Pb2SeTe (space group P4/mmm) | r2SCAN+SOC (remark: doubtful: it includes the strain energy of another functional's geometry) | E − E(Imma ordering) 13.55 meV/atom
BaCd2P2 (space group P-3m1), (11-20) biaxial strain, ε = -3% | GGA-PBEsol | cell volume per atom 24 Å^3/atom
Bi-IV (space group Cmce), -3% uniaxial strain along [010] | HSEsol | calculated bandgap 0.0 eV; vs observed: Bi (phase not stated): band gap 0.8 eV (monolayer, planar honeycomb bonded to SiC(0001), topologically nontrivial gap)
Ga4AlN2As3 (space group Imm2) | r²SCAN | Voigt–Reuss–Hill shear modulus 60.56 GPa | isotropic Young's modulus in the Voigt–Reuss–Hill (VRH) scheme 152.4 GPa | Poisson's ratio from the Hill-averaged bulk and shear moduli 0.258 | theoretical Vickers hardness (Hv, empirical model) 9.145 GPa | longitudinal sound velocity vl (polycrystalline) 5.886 km/s